Computed values

Formula	Symmetry	Method	Result
C4H12F10N2Th2	P21/c	r2SCAN+rVV10	mean Bader basin volume (N) 10.7 Å³; mean Bader basin volume (H) 4.0 Å³; mean Bader basin volume (Th) 16.0 Å³; mean Bader basin volume (C) 7.9 Å³; mean Bader basin volume (F) 14.2 Å³
BHSe	C2/m	r2SCAN+rVV10 shifted to the HSE06 gap	refractive index at 589 nm (at 33° from c) 2.00; refractive index at 589 nm (at 33° from a) 2.19; refractive index at 589 nm (along b) 2.41
Tl2HgSiF6	C2/m	r²SCAN	hole mass (at 3° from a) 0.51 m_e; hole mass (along b) 0.95 m_e; hole mass (at 3° from the normal to the ab plane) 14 m_e
Y3NbO7	C2221	r²SCAN	bulk modulus 146 GPa
YZrCu2	P4/mmm	r²SCAN	states at the Fermi level per eV per atom of its element (Y 4d) 0.91; states at the Fermi level per eV per atom of its element (Zr 4d) 1.22; states at the Fermi level per eV per atom of its element (Cu 3d) 0.12
K6FeCl8	Immm	r2SCAN+U+rVV10	formation energy -2.02 eV per atom
Sr2GaGeSe5	Cmc21	r2SCAN+rVV10	site moments (Ge) 0.04 μB
Sr2PtSb2	C2/m	r2SCAN+rVV10	absorption of a small sphere in water (400 to 700 nm) 17 μm²/μm³; absorption of a small sphere in water (700 to 1350 nm) 6.8 μm²/μm³
V5Mn4Fe	P4/mmm	r²SCAN	mean Bader basin volume (V) 11.5 Å³; mean Bader basin volume (Mn) 14.9 Å³; mean Bader basin volume (Fe) 15.2 Å³
C12H23NO6	P1	HSE06	theoretical least direct gap 6.22 eV; theoretical band gap with spin-orbit coupling 6.21 eV
TiMnPd2	I4/mmm	r²SCAN	unscreened plasma energy of free electrons 2.09 eV; least unscreened plasma energy over polarisations 1.89 eV; lowest plasmon 9.92 eV; sunlight absorbed by an opaque piece 43 %; daylight through a 10 nm film 20 %; width of hyperbolic range 0.00 eV
C14H16Ag2F6N6O8S2	C2/m	r2SCAN+rVV10	electron effective mass 4.40 electron masses
Tm6Co2Ga	Immm	r²SCAN	states at the Fermi level per eV per atom of its element (Tm 5d) 0.60; states at the Fermi level per eV per atom of its element (Co 3d) 0.53; states at the Fermi level per eV per atom of its element (Ga 4s) 0.023; states at the Fermi level per eV per atom of its element (Ga 4p) 0.24
K3Pm2TbTe6	C2/m	r2SCAN+rVV10	volume 36.0 Å³ per atom
LiBa2GaO4	P21/m	r²SCAN	theoretical band gap 4.19 eV
K2Pb2Te2Se	C2/m	r2SCAN+rVV10 shifted to the HSE06 gap	theoretical onset above band gap 0.26 eV; onset of direct absorption at 10 per μm 1.97 eV; direct absorption at 589 nm 23 per μm; efficiency of an ideal solar cell 0.5 μm thick by direct absorption 25.2 %